{"compound": "ZnBe2O3", "space_group": "Cmc21", "system": "temperature: 300", "method": "r2SCAN", "largest principal value of the r2SCAN BTE lattice thermal conductivity tensor at 300 K [W/mK]": 34.70, "r2SCAN-BTE orientationally averaged lattice thermal conductivity at 300 K in the isotopically pure limit [W/mK]": 33.58, "r2SCAN BTE 4ph share of heat-carrying phonon scattering at T = 300 K [%]": 3.9, "phonon mean free path at 50% cumulative lattice thermal conductivity at 300 K (BTE, r2SCAN) [nm]": 302.4, "κ_lat along the a axis at 300 K from the phonon Boltzmann equation in r2SCAN [W/mK]": 29.80, "phonon thermal conductivity along b at 300 K from r²SCAN Boltzmann transport calculations [W/mK]": 32.34}
{"compound": "kesterite Cu2GeS4Zn", "space_group": "I-4", "method": "r2SCAN", "largest principal value of the r2SCAN BTE lattice thermal conductivity tensor at 300 K [W/mK]": 8.29}
{"compound": "GaN5OP2Si", "space_group": "P1", "system": "temperature: 300", "method": "r2SCAN", "largest principal value of the r2SCAN BTE lattice thermal conductivity tensor at 300 K [W/mK]": 45.82, "r2SCAN-BTE orientationally averaged lattice thermal conductivity at 300 K in the isotopically pure limit [W/mK]": 40.11, "r2SCAN BTE 4ph share of heat-carrying phonon scattering at T = 300 K [%]": 5.1, "phonon mean free path at 50% cumulative lattice thermal conductivity at 300 K (BTE, r2SCAN) [nm]": 299.6, "κ_lat along the a axis at 300 K from the phonon Boltzmann equation in r2SCAN [W/mK]": 36.33, "phonon thermal conductivity along b at 300 K from r²SCAN Boltzmann transport calculations [W/mK]": 33.29}
{"compound": "La3Sc2Ga3O12", "space_group": "Ia-3d", "system": "temperature: 300", "method": "r2SCAN", "largest principal value of the r2SCAN BTE lattice thermal conductivity tensor at 300 K [W/mK]": 6.80, "r2SCAN-BTE orientationally averaged lattice thermal conductivity at 300 K in the isotopically pure limit [W/mK]": 6.84, "r2SCAN BTE 4ph share of heat-carrying phonon scattering at T = 300 K [%]": 3.0, "phonon mean free path at 50% cumulative lattice thermal conductivity at 300 K (BTE, r2SCAN) [nm]": 189.8, "κ_lat along the a axis at 300 K from the phonon Boltzmann equation in r2SCAN [W/mK]": 6.80, "phonon thermal conductivity along b at 300 K from r²SCAN Boltzmann transport calculations [W/mK]": 6.80}